Calculated properties

formula; space group; case; method; a-axis κ_ph within one 100 nm crystallite [W/(m K)]; phonon thermal conductivity in the b direction inside one 100 nm grain [W/(m K)]; c-axis lattice thermal conductivity of a single 100 nm grain [W/(m K)]
Ca₂O₂F₂; C2/m, monoclinic; for T = 300 K; r2SCAN; 7.7; 7.3; 6.8
MnCaOSe; Cmc2₁, orthorhombic; for T = 300 K; r2SCAN; 3.1; 1.9; 2.6
FeBa₂S₃; Pnma, orthorhombic; for T = 600 K; r2SCAN+rVV10; 0.99; 1.3; 0.87
IrSnS; P2₁/c, monoclinic; for T = 300 K; r2SCAN; 4.5; 5.8; 5.2
ordered Ge₀.₄₃₇₅Si₀.₅₆₂₅; Pm, monoclinic; for T = 600 K; r2SCAN; 3.9; 10; 3.9
CrSO₄F; C2/c, monoclinic; for T = 300 K; r2SCAN+U; 5.8; 2.1; 5.2
LiErO2; P21/c; at 600 K; r2SCAN; 2.4; 2.5; 2.2
PSe; C2/m, monoclinic; for T = 600 K; r2SCAN+rVV10; 0.34; 5.0; 0.42
Er3GaS6; Cmc21; at 300 K; r2SCAN; 2.0; 1.6; 2.1
Ba3ZrSn2O9; P-3m1; at 600 K; r2SCAN; 3.0; 3.0; 3.0
Mo₂WO₆; P4₂/mnm, tetragonal; for T = 300 K; r2SCAN+U; 13; 13; 11
CaFr₂H₄; I4/mmm, tetragonal; for T = 300 K; r2SCAN; 2.3; 2.3; 0.84
ferrous oxide; C2/c, monoclinic; for T = 300 K; r2SCAN+U; 6.8; 8.1; 5.6
YSbS3; P21/m; at 600 K; r2SCAN+rVV10; 1.3; 2.1; 1.1
InSbTe₂; R3m, rhombohedral; for T = 300 K; r2SCAN+rVV10; 0.69; 0.69; 0.34
chromium thiophosphate; C2/m, monoclinic; for T = 300 K; r2SCAN+rVV10; 9.7; 6.2; 0.98
CaMg5S6; C2/m; at 600 K; r2SCAN; 2.8; 2.6; 2.8
praseodymium orthovanadate; I4₁/amd, tetragonal; for T = 600 K; r2SCAN; 3.3; 3.3; 4.3
Cs₂Te₅; Cmcm, orthorhombic; for T = 300 K; r2SCAN+rVV10; 0.51; 0.39; 0.77
CrPt₃O₈; P6₃mc, hexagonal; for T = 300 K; r2SCAN; 18; 18; 8.2
InGeAsS; P3m1, trigonal; for T = 600 K; r2SCAN+rVV10; 6.3; 6.3; 0.59
GdFeO3-type barium zirconium sulfide; -; for T = 300 K; r2SCAN+rVV10; 1.6; 1.8; 1.6
Ti2Pd2InSb; I-42d; at 300 K; r2SCAN; 5.7; 5.7; 5.2
PtCu₂Y₂SrBa₂O₁₀; C2/m, monoclinic; for T = 600 K; r2SCAN; 1.8; 2.1; 1.7